Within HISS, an O vacancy near the interface of amorphous HfO2 on amorphous SiO2 (0.3 Å into the amorphous HfO2 from interface 1, at a site bonded to 1 Hf + 1 Si) (remark: one site in one model; shallow levels aren't counted; a lower structure may be missing) is found to have a stable defect charge at EF − EV = 0, with EV that of a-HfO2 of 2 e and a most stable charge state when EF lies at the CBM of a-HfO2 of 0.00 e.